The (310) surface plane of Zr3GeSi [Cmmm, #65] was studied in DFT (r2SCAN), where its surface energy equals 2.15 J/m².
Within DFT (r2SCAN), the (120) surface plane of Sr3GeO [Pnma, #62] is found to have a surface energy of 0.79 J/m².
Within DFT (r2SCAN), the (11-20) surface of Ga3VO7 [R3m] is found to have a surface energy of 1.56 J/m².
The (30-1) surface plane of Cd2Zn2TeSe3 [C2, #5] was studied in r²SCAN+rVV10, where its surface energy equals 0.47 J/m².
Within DFT (r2SCAN), the (203) surface plane of Th3OsPt2 [Pnma, #62] is found to have a surface energy of 1.03 J/m².
Within DFT (LDA), the (0001) surface plane of InSb2Te [P-3m1, #164] is found to have a surface energy of 0.14 J/m².
The (010) surface plane of Ti8Rh7Al15 [Imm2, #44] was studied in DFT (r2SCAN), where its surface energy equals 2.06 J/m².
The (100) surface plane of Ca3PN [Pm-3m, #221] was studied in DFT (r2SCAN) (remark: may be polar), where its surface energy equals 1.05 J/m².
The (111) surface plane of Rb2OsO2F4 [C2/m, #12] was studied in r²SCAN+rVV10, where its surface energy equals 0.31 J/m².
Within r²SCAN+rVV10, the (01-18) surface of CdInSbTe [R3m] is found to have a surface energy of 0.46 J/m².
Within r²SCAN+rVV10, the (10-10) surface plane of LuBiO3 [R3c, #161] is found to have a surface energy of 1.19 J/m².
Within DFT (r2SCAN), the (111) surface plane of CsMgNbO4 [F-43m, #216] is found to have a surface energy of 0.49 J/m².
The (111) surface plane of Y2Mn2O7 [Fd-3m, #227] was studied in DFT (r2SCAN) (remark: may be polar), where its surface energy equals 1.45 J/m².
Within DFT (r2SCAN), the (111) surface plane of FeCoB3 [Cmcm, #63] is found to have a surface energy of 1.74 J/m².
Within DFT (PBEsol), the (01-12) surface plane of Sc8C3OS4 [R-3m, #166] is found to have a surface energy of 0.98 J/m².
Within DFT (r2SCAN), the (010) surface plane of Ta2Au [Fmmm, #69] is found to have a surface energy of 2.24 J/m².